First-principles data

With hybrid DFT (HSE06), we obtain for TiMo2AlC2 MAX phase a formation energy from the elements of -0.5 eV atom⁻¹.
With DFT (r2SCAN), we obtain for BaMgAl3 in I-4m2 a formation energy from the elements of -0.2 eV atom⁻¹.
Calculations on Sc3CoIn in P6_3/mmc with DFT-PBEsol yield a volume of 20 Å³/atom.
Calculations on SbAs5S3Se6 in Cm (-3% uniaxial strain along [100]) with rev-vdW-DF2 yield a volume of 23 Å³/atom.
Calculations on W2VSnS8 in Imm2 (-0.75% biaxial strain in the (010) plane) with r2SCAN+D3(BJ) yield an electronic density of states near the Fermi level (within about 0.4 eV) of 0.206 states/eV per atom, a spin polarization near E_F of 33.97 %, a largest on-site spin moment of 1.245 μ_B, an E_strain of 1.587 meV per atom and a mean in-plane stress (negative in compression) of -1.818 GPa.
Calculations on B3AlNP3 in Amm2 with DFT (LDA) (remark: doubtful: it includes the strain energy of another functional's geometry) yield a formation energy from the elements of -0.5 eV atom⁻¹.
Calculations on Sc2RuPt in Fm-3m with vdW-DF2 yield an electronic density of states near the Fermi level (within about 0.2 eV) of 0.350 states/eV per atom and a Fermi-surface average of v_F of 5.021 10⁵ m/s.
With HSE06+D3, we obtain for COTe in R3m a computed electronic band gap of 4.0 eV.
Calculations on C6H18Cl4P2Si in P2_1/c (at 1 GPa) with RS-DDH yield a computed electronic band gap of 7.1 eV.
Calculations on Hf2TaV3C4 in P-3m1 (on the lattice of Ti2TaV3C4) with hybrid DFT (HSE06) yield an electronic density of states near the Fermi level (within about 0.2 eV) of 0.279 states/eV per atom, a spin polarization near E_F of 16.49 % and a largest on-site spin moment of 1.118 μ_B.
With DFT (r2SCAN), we obtain for HfTiCoSi2 in I-4m2 an electronic density of states near the Fermi level (within about 0.2 eV) of 0.660 states/eV per atom, a spin polarization near E_F of 31.95 % and a largest on-site spin moment of 1.354 μ_B.
With HISS, we obtain for C14H18Ag2Cl4N2 in C2/m (+3% biaxial strain in the (001) plane, other dimensions held) (remark: doubtful) an effective mass of electrons of 1.53 m0.
Calculations on LaCoAs in I4_1md with hybrid DFT (HSE06) yield an elastic tensor component C33 of 194.3 GPa, an elastic tensor component C44 of 47.56 GPa, a Poisson's ratio (Voigt–Reuss–Hill average) of 0.299, a longitudinal wave velocity of the polycrystalline aggregate of 4.766 km/s, a S-wave velocity of the polycrystalline material of 2.553 km/s and a Debye temperature Θ_D from the average sound velocity of 312.3 K.
Calculations on K2CdGe in Cmcm with DFT (r2SCAN) yield a volumetric mass density of 3.255 g/cm³, a mean nearest-neighbour (NN) spacing of 3.100 Å, an a-axis lattice constant of 10.52 Å, a lattice constant b of 8.157 Å, a lattice parameter c of 6.261 Å and a mean bond length between the Ge site and its 2 nearest neighbours of 2.610 Å.
Calculations on La2FeIn in P4/mmm with DFT-PBEsol yield a formation energy from the elements of -0.1 eV atom⁻¹.
With SCAN, we obtain for Li2GeBr4 in I4/mmm a computed electronic band gap of 1.2 eV.
Calculations on Ca2Al2Te5 in P-3m1 with DFT (LDA) yield a formation energy from the elements of -0.9 eV atom⁻¹.
Calculations on Rb4HfO4 in I-42m with SevenNet-0+D3(BJ) (machine-learned potential) yield a volume of 29 Å³/atom.
With r2SCAN+SOC, we obtain for La2Zn5Al3 in P-4m2 (at 4.5 GPa) (remark: doubtful) an electronic density of states near the Fermi level (within about 0.2 eV) of 0.360 states/eV per atom.
With r2SCAN+SOC, we obtain for Sc3Cu2Hg in P4/mmm an electronic density of states near the Fermi level (within about 0.2 eV) of 0.610 states/eV per atom.
Calculations on Cu3Co4Ag in Cm with DFT-PBEsol yield a total magnetic moment per atom of 0.8 μB per atom.
Calculations on ScTiTaO6 in P-31c with DFT-PBEsol yield a minimum optical phonon frequency ω_min at the Γ point (imaginary modes negative) of -28.69 1/cm.
With SCAN, we obtain for Ca4H6BrCl in C2/m (+1.5% uniaxial strain along [010]) a computed electronic band gap of 2.2 eV.
Calculations on Ni2PdIn2 in P3m1 with MACE-MPA-0 (machine-learned potential) yield a Hill shear modulus of 33.96 GPa, a Young's modulus E in the Hill approximation of 91.74 GPa, an elastic tensor component C11 of 153.3 GPa, an elastic tensor component C12 of 105.1 GPa, an elastic tensor component C13 of 55.20 GPa and an elastic tensor component C33 of 185.2 GPa.